surface step IrCl(CO)$_3$* + Al* → Ir(CO)$_3$* + AlCl* on an Ir(111) slab carrying 11.6 preadsorbed Al atoms per nm², cell cross-section 1.03 nm^2; harmonic transition-state theory on RPBE//rev-vdW-DF2 (remark: the surface itself rearranges; an adsorbed state may be short-lived; it may split as it lands; the layer rearranges into a higher form than its reference, and a lower one may exist; the barrier may be too high, as the path starts above the reactants' lowest state; the search may have missed a lower arrangement of the layer; the path may rise further; only an estimate, as no saddle converged; may be too fast, as any rise to the separated fragments isn't counted); log10 of the forward rate coefficient in s⁻¹ per surface site at 200 °C, for unit coverages of the reactants: 1.5; log10 of the forward rate coefficient in s⁻¹ per surface site at 300 °C, for unit coverages of the reactants: 3.5; log10 of the forward rate coefficient in s⁻¹ per surface site at 400 °C, for unit coverages of the reactants: 4.8
reaction Ti(CH3)Cp2* → Ti(CH3)(Cp)* + (Cp)* on N/Ti-terminated TiN(100); harmonic transition-state theory on RPBE//rev-vdW-DF2; decadic logarithm of the forward rate coefficient in s⁻¹ at 200 °C: 12.9; decadic logarithm of the forward rate coefficient in s⁻¹ at 300 °C: 12.9; decadic logarithm of the forward rate coefficient in s⁻¹ at 400 °C: 13.0; log10 of the reverse reaction rate per site in s⁻¹ at unit coverages and 300 °C: 8.6